{"compound": "NbCl5 adsorbed on Si(100)-(2×1) with one OH and one H per dimer, all OH on the same side of the row", "system": "coverage 0.85 × 10¹⁴ cm⁻², molecular state", "method": "RPBE-D3//r2SCAN+rVV10", "remark": "not checked against measurements", "electronic adsorption energy ΔE_ads, exothermic negative [eV]": -1.09}
{"compound": "a-In-Ga-Zn-O (In:Ga:Zn = 2:3:1) containing an O_i defect", "system": "charge 0, as a peroxide ion, with O bonded to Ga at 1.89 Å, In at 2.37 Å, and O bonded to Ga at 1.94 Å, In at 2.20 Å", "method": "r²SCAN", "remark": "a learned potential made the glass", "O–O bond distance [Å]": 1.480, "ω_max of the defect (harmonic, host fixed) [cm-1]": 889, "⟨q_Bader⟩ of those O atoms [e]": -0.71}
{"compound": "thermal ALD of Ni2Si on Ni-terminated δ-Ni2Si(100) (axes b < a < c) from NiCp2, then SiH3N(CH3)2", "system": "doses: 10 Pa for 2 s then 100 Pa for 10 s, with 5 s purges", "method": "a mean-field microkinetic model on r2SCAN+rVV10//rev-vdW-DF2 (worse than guessing on published processes)", "remark": "this model missed its lab check; the model has no sink for the precursor's carbon, so any that stays limits growth; saturation is unsure, as dense layers rebuild the surface; no growth of Ni2Si, with solid C favoured; that may be false, as this functional puts deposition too far uphill; not yet steady", "net Ni growth per cycle at 200 °C [atoms/nm²]": 0.0051, "net Si growth per cycle at 200 °C [atoms/nm²]": 0.010}
{"compound": "Nb4CoSi", "space_group": "P4/mcc", "system": "r2SCAN structure", "method": "r2SCAN + Boltzmann transport with a constant mean free path", "remark": "this method missed its lab check; a component's sign depends on the scattering that is assumed; the bands' parts of the mean Hall coefficient nearly cancel, so unequal scattering could change even its sign", "low-field Hall coefficient R_0 for H ∥ a at T = 295 K [×10⁻¹⁰ m³/C]": 2.71, "low-field ordinary R_H (295 K, H ∥ c) [×10⁻¹⁰ m³/C]": -0.322, "orientation-averaged normal Hall coefficient at 295 K (low field, negative for n-type conduction) [×10⁻¹⁰ m³/C]": 1.70}
{"compound": "gas-phase electron–NiOBr collision process yielding the NiO⁺ fragment ion, a neutral Br atom and 2 free electrons", "method": "B2GP-PLYP-D3(BJ)//ωB97X-D3(BJ)", "remark": "not checked against measurements", "minimum energy thermochemically required for the reaction at 0 K [eV]": 11.58}
{"compound": "4H-silicon carbide", "system": "vanadium replacing Si, -1 charge state with 2 unpaired electrons, at the Si k site of the 4H polytype, orientationally averaged, excluding scattering by free carriers", "method": "PBEsol (partly with r2SCAN force constants) + T-matrix and Boltzmann transport", "remark": "the same calculation in r2SCAN missed its lab check on dopants that give free carriers; the defect's scattering is probably a little low; leaves out scattering by the defect's spin or reorientation; from a small supercell, whose images affect the defect strongly; sensitive to a small gap between the defect's levels", "defect concentration for a 10% reduction in lattice thermal conductivity at room temperature [cm⁻³]": 3.1e+18, "defect concentration for a 50% reduction in lattice thermal conductivity at room temperature [cm⁻³]": 7.8e+19}
{"compound": "an isolated pair of neutral Na and Ca atoms", "system": "lowest electronic state found, spin-unrestricted", "method": "scalar-relativistic PBE0", "remark": "unlike r2SCAN's", "N_α − N_β at R = 0.45 Å": 3}
{"compound": "nickel monoaluminide (NiAl)", "space_group": "#221", "system": "bound Ar–vacancy pair, with the vacancy on the Al site,, 8 Ni and 6 Al around the argon atom", "method": "r²SCAN", "remark": "not checked against measurements; the small cell strains the interstitial, raising its energy; the lone vacancy reconstructs, with one Ni atom moved from its own site to a site of Al", "vacancy trapping energy of interstitial argon neglecting zero-point energy (positive when trapping is favorable) [eV]": 5.54, "interstitial Ar–vacancy binding energy including zero-point energy (positive = attractive) [eV]": 5.56}
{"compound": "decomposition of surface-bound CH3C(CH3)CH3 to surface-bound CH3C(CH2)CH3 and hydrogen adatom on Ru(0001)", "method": "harmonic transition-state theory on optB88-vdW//rev-vdW-DF2", "remark": "the same calculation in rev-vdW-DF2 missed its lab check on barriers; the saddle is mainly another motion than the bond's breaking", "log10(k_1/s⁻¹), forward step, T = 200 °C": 8.9, "log10(k_1/s⁻¹), forward step, T = 300 °C": 9.6, "log10(k_1/s⁻¹), forward step, T = 400 °C": 10.1, "common logarithm of the rate constant of the back reaction in s⁻¹ per site, at 300 °C and unit coverages": 3.5}
{"compound": "aluminum (Al)", "space_group": "#225", "system": "substitutional Zn", "method": "GGA-PBEsol", "remark": "this method missed its lab check", "defect relaxation volume [Å3]": -1.8, "formation energy sensitivity to equibiaxial tensile strain in the (111) plane, ∂E_form/∂ε [meV/%]": 10, "formation energy change per unit tensile strain under [100] uniaxial stress [meV/%]": 3}
{"compound": "amorphous In-Ga oxide (In:Ga = 1:1)", "system": "O atom (neighbours Ga at 1.97 Å (which has 3 O), Ga at 1.98 Å (6 O), In at 2.08 Å (5 O), Ga at 2.28 Å (5 O); 2.54 Å from the defect) at an O vacancy holding two H (charge 0; as two H on metals; the missing O was bonded to 1 In and 2 Ga; nearest metals Ga at 1.9 Å, Ga at 2.0 Å, In at 2.2 Å, In at 3.5 Å and Ga at 3.7 Å)", "method": "LAK ΔSCF on r2SCAN geometries", "remark": "not checked against measurements; a learned potential made the glass", "O 1s chemical shift in binding energy, referenced to the average of all O sites in the defect-free film [eV]": 0.40}
{"compound": "amorphous In-Ga-Zn oxide (In:Ga:Zn = 4:1:1)", "system": "In atom (bonded to 4 O at 2.04 to 2.13 Å), defect-free, quenched sample 1", "method": "LAK on r2SCAN geometries", "remark": "such values missed their lab check, which had only other elements; a learned potential made the glass", "¹¹⁵In quadrupole coupling C_Q (eQV_zz/h) [MHz]": -253}
{"compound": "hydroxylated wurtzite ZnO(0001) with 5.6 bridging OH per nm², after adsorbing 5.5 HCl per nm²", "system": "reaction HCl(g) → HCl(surface, split or whole), surface area of 1.08 nm² per cell", "method": "rev-vdW-DF2//r2SCAN+rVV10", "remark": "not checked against measurements; a rebuilt layer, which a real surface needn't reach; the polar slab has an unscreened field", "mean energy of reaction for building up this coverage from zero [eV]": -1.85, "average reaction energy from 3.7 per nm² to this coverage [eV]": -1.49}
{"compound": "amorphous InGaZnO4", "system": "O atom (bonded to 1 In, 1 Ga and 2 Zn; 2.39 Å from the defect) at an O vacancy holding one H (charge +1; as H on metal; the missing O was bonded to 1 In, 2 Ga and 1 Zn; nearest metals Zn at 2.0 Å, Ga at 2.2 Å, In at 2.3 Å, Zn at 3.3 Å and Ga at 3.4 Å)", "method": "LAK on r2SCAN geometries", "remark": "such values missed their lab check; a learned potential made the glass; includes a lasting rearrangement of the glass", "C_Q (e²qQ/h) of ¹⁷O [MHz]": 3.45}
{"compound": "gaseous Co(acnac)2", "system": "acnac: 4-methylamino-3-penten-2-onato", "method": "r2SCAN-D4//PBE0-D3(BJ)", "remark": "a ground state's spin is unsure", "energy of the doublet relative to the quartet [kJ/mol]": 12.7}
{"compound": "Mo(110)-(2×1) with 0.5 ML of O in threefold hollow sites", "system": "surface O atom (bonded to 3 Mo, and to Si of the adsorbate; 0.3 Å above the adsorbate-free surface's top heavy atom) beside reacted Si(nPr)Cl3 (split into C3H7Cl2Si (on O) and Cl (on Mo)), surface coverage 0.89 nm⁻²", "method": "r2SCAN+rVV10", "remark": "other products may be lower", "smallest bond length d(O–Mo) [Å]": 2.17, "longest O–Mo bond [Å]": 2.26, "oxygen–silicon bond distance to the adsorbate [Å]": 1.66}
{"compound": "LuNiAl4", "space_group": "Cmcm", "system": "r2SCAN structure, axes a < c < b", "method": "r²SCAN", "G/A (ballistic) across (001) [×10¹⁵ S/m²]": 0.498, "G/A (ballistic) across (100) [×10¹⁵ S/m²]": 0.554, "G/A (ballistic) across (010) [×10¹⁵ S/m²]": 0.288, "G/A (ballistic) across (110) [×10¹⁵ S/m²]": 0.541, "G/A (ballistic) across (101) [×10¹⁵ S/m²]": 0.550, "G/A (ballistic) across (011) [×10¹⁵ S/m²]": 0.467}
{"compound": "TiN(111) surface with a full O monolayer at bulk-continuation N sites, one in three O present as O-H", "system": "reaction O-H* + HfCp2Cl2 → O-Hf(C5H5)Cl2* + CpH (HfCp2Cl2 = dichlorobis(cyclopentadienyl)hafnium), A = 0.93 nm² per cell", "method": "rev-vdW-DF2//r2SCAN+rVV10", "remark": "not checked against measurements", "energy change of reaction from isolated reactants to adsorbed products [eV]": -1.20, "reaction energy from the separated reactants to the separated products [eV]": -0.83, "energy required to desorb the gaseous product [eV]": 0.37}
{"compound": "reaction [W(OH)2(H2O)4]²⁺ ⇌ [W(OH)3(H2O)3]⁺ + H⁺ in aqueous solution", "method": "ωB97M-V/SMD//B3LYP-D4 with 12 explicit outer waters", "remark": "this method missed its lab check; the method's mean absolute error on like measurements is 1.6 log units", "pKa (25 °C)": 3.3, "standard-state reaction Gibbs free energy (25 °C) [kJ mol⁻¹]": 18.8}
{"compound": "amorphous Ta2O5 with 4.7 OH per nm²", "system": "reaction O-H* + HfCl4 → O-HfCl3* + HCl at a full inhibitor layer of butylphosphonic acid (bound by BuPO3H2 + OH* → PC4H10O3* + H2O; 4.7 per nm²), less one molecule per cell,, 1.27 nm² cell, gas at 10 Pa", "method": "transition-state theory on HSE06-D3(BJ)//r2SCAN+rVV10", "remark": "not checked against measurements; an unconfirmed saddle; one patch of a glass that a learned potential made; the reference layer relaxed to a lower form; the slab has a lower form; with estimated vibrations", "log10 of the site-normalized net reaction rate in s⁻¹ at 150 °C, with competing channels neglected": -12.4, "log10 of the site-normalized net reaction rate in s⁻¹ at 250 °C, with competing channels neglected": -7.5, "log10 of the site-normalized net reaction rate in s⁻¹ at 350 °C, with competing channels neglected": -4.3}
{"compound": "the gas-phase dissociation IrCp(CO)2 → Ir(CO)2 + Cp", "method": "B2GP-PLYP-D3(BJ)//ωB97X-D3(BJ)", "remark": "not checked against measurements", "bond dissociation energy at 0 K [eV]": 4.39}
{"compound": "reaction Si2H6* + Cl* → SiH3SiH2* + HCl* on Si-terminated ZrSi2(021) (axes c < a < b)", "method": "harmonic transition-state theory on r2SCAN+rVV10//rev-vdW-DF2", "remark": "the same calculation in rev-vdW-DF2 missed its lab check on barriers", "common logarithm of the rate constant of the back reaction in s⁻¹ per site, at 300 °C and unit coverages": 5.6}
{"compound": "atomically adsorbed fluorine on C-covered RuAl(100) (Al-terminated, initial C coverage 7.4 per nm²)", "system": "in-plane cell area 1.07 nm²", "method": "RPBE//rev-vdW-DF2", "remark": "the same calculation in rev-vdW-DF2 missed its lab check on clean surfaces; the surface itself rearranges; the layer rearranges into a lower form than its reference; the layer has a lower arrangement that the search missed; the search may have missed a lower arrangement of the layer", "adsorbate binding energy (negative = attractive) [eV]": -5.42, "weakening of adsorption relative to the clean surface (positive if weaker) [eV]": 0.14}
{"compound": "amorphous HfO2 (6.7 F nm⁻²)", "system": "reaction Hf* + F* + H2(g) → HfH* + HF(g) at a top Hf atom (originally bonded to 5 F and 1 O), surface area of 1.19 nm² per cell", "method": "rev-vdW-DF2//r2SCAN+rVV10", "remark": "not checked against measurements; one patch of a glass that a learned potential made; the surface is metastable, as it has a lower form", "ligand uptake energy (negative = exothermic) [eV]": 2.00}